DFT-r2SCAN predicts that trigonal RbSbO3 (space group P-31c, #163) has a compression modulus of 68 GPa.
DFT-r2SCAN predicts that monoclinic Mn2Ca2C3 (space group C2/m, #12) has a compression modulus of 100 GPa.
DFT-r2SCAN predicts that tetragonal GaIrSr (space group P4/nmm, #129) has a compression modulus of 46 GPa.
DFT-PBEsol predicts that orthorhombic GaFe4Mn (space group Cmmm, #65) has a compression modulus of 206 GPa.
r2SCAN+U predicts that orthorhombic copper metasilicate (space group Pmc2_1, #26) has a compression modulus of 45 GPa.
DFT-r2SCAN predicts that orthorhombic Pd2V (space group Immm, #71) has a compression modulus of 179 GPa.
DFT-r2SCAN predicts that triclinic Al6Fe16GeO32 (space group P1, #1) has a compression modulus of 198 GPa.
DFT-r2SCAN gives orthorhombic yttrium oxycyanamide (space group Immm, #71) a compression modulus of 103 GPa.
r2SCAN+U gives cubic Ir4Cu3O12 (space group Im-3, #204) a compression modulus of 239 GPa.
r2SCAN+U gives orthorhombic Mn2CoZn2LiO8 (space group Cmc2_1, #36) a compression modulus of 176 GPa.
DFT-r2SCAN gives orthorhombic SnBa3Te (space group Pnma, #62) a compression modulus of 24 GPa.
r2SCAN+U gives monoclinic MoMn2O6 (space group Cm, #8) a compression modulus of 77 GPa.
DFT-r2SCAN gives tetragonal Sn2Ru2Fe2NbTi (space group P-4m2, #115) a compression modulus of 174 GPa.
DFT-r2SCAN gives tetragonal Mn3Ti5C (space group P4/mmm, #123) a compression modulus of 126 GPa.
DFT-r2SCAN predicts that Mn2Co (space group I4/mmm) has a compression modulus of 122 GPa.
DFT-r2SCAN predicts that hexagonal Y3SiN4F (space group P6_3mc, #186) has a compression modulus of 160 GPa.